DFT results

r²SCAN+rVV10 predicts that polar orthorhombic (Pca21) Hf0.5Zr0.5O2 with Ge on 6.25% of the cation sites ((001) film at -3% biaxial strain, one quasi-random Hf15Zr15Ge2O64 cell) has a ρ of 8.417 g/cm3 and an effective infrared-active mode frequency of 334 1/cm. r²SCAN+rVV10 predicts that wurtzite GaN with Y on 8.33% of the cation sites ((0001) film at -2% biaxial strain, one quasi-random Ga44Y4N48 cell) has a ρ of 6.179 g/cm3, an effective frequency of polar phonons polarized perpendicular to c of 559 1/cm and an effective frequency of polar phonons polarised along c of 523 1/cm. PBEsol gives randomly placed Si atoms on Cu sites in Cu (Fm-3m) (12.0 per 100 lattice sites) a mass density of 8.61 g/cm3 and a (V − V_perfect)/V_perfect at equal number of lattice sites (uncertainty ≥ 0.5 pp) of 1.5 %. PBEsol gives randomly placed P atoms on Ir sites in Ir (Fm-3m) (12.0 per 100 lattice sites) (remark: many defects may have changed form on relaxing; not fully relaxed) a mass density of 20.3 g/cm3 and a (V − V_perfect)/V_perfect at equal number of lattice sites (uncertainty ≥ 0.5 pp) of 0.4 %. r²SCAN+rVV10 predicts that La/Ta co-doped tetragonal HfO₂ (P42/nmc) with 12.5% La and 12.5% Ta on the cation sites (σ = 0, single SQS configuration, Hf₂₄La₄Ta₄O₆₄) (remark: the tetragonal cell is distorted, and is tetragonal only on average) has a ρ of 9.881 g/cm3 and an effective infrared-active mode frequency of 227 1/cm. r²SCAN+rVV10 gives polar orthorhombic (Pca21) ZrO₂ with Sc on 6.25% of the cation sites and Nb on 6.25% of the cation sites (σ = 0, single SQS configuration, Zr₂₈Sc₂Nb₂O₆₄) a ρ of 5.946 g/cm3 and an effective infrared-active mode frequency of 305 1/cm. r²SCAN+rVV10 gives charge-compensated Eu-doped tetragonal HfO₂ (P42/nmc) with Eu on 12.5% of cation sites and vacancies on 3.12% of O sites (σ = 0, single SQS configuration, Hf₂₈Eu₄O₆₂) (remark: the tetragonal cell is distorted, and is tetragonal only on average) a ρ of 10.145 g/cm3 and an effective infrared-active mode frequency of 243 1/cm. r²SCAN+rVV10 gives charge-compensated Pb-doped tetragonal ZrO₂ (P42/nmc) with Pb on 3.12% of cation sites and vacancies on 1.56% of O sites (σ = 0, single SQS configuration, Zr₃₁PbO₆₃) a ρ of 6.207 g/cm3 and an effective infrared-active mode frequency of 199 1/cm. PBEsol predicts that Al lattice sites left vacant at random in Al₈Mo₃ (C2/m, no. 12) (Al-site fraction 8%, overall site fraction 6.1/100) has a mass density of 5.07 g/cm3 and a (V − V_perfect)/V_perfect at equal number of lattice sites (uncertainty ≥ 0.5 pp) of -2.4 %. r²SCAN+rVV10 gives monoclinic (P21/c) ZrO2 (clamped to the polar phase's (001) plane at -1% biaxial strain, in its own lowest orientation) a ρ of 5.953 g/cm3 and an effective infrared-active mode frequency of 360 1/cm. PBEsol gives randomly placed Al vacancies in RhAl (Pm-3m) (2.8 per 100 lattice sites, or 6% of the Al sites) a mass density of 8.22 g/cm3 and a (V − V_perfect)/V_perfect at equal number of lattice sites (uncertainty ≥ 0.5 pp) of -1.1 %. PBEsol predicts that randomly placed Zr atoms on Al sites in Al3Zr (I4/mmm) (D023 structure, 12.0 per 100 lattice sites, or 16% of the Al sites) has a mass density of 4.66 g/cm3 and a (V − V_perfect)/V_perfect at equal number of lattice sites (uncertainty ≥ 0.5 pp) of 6.1 %.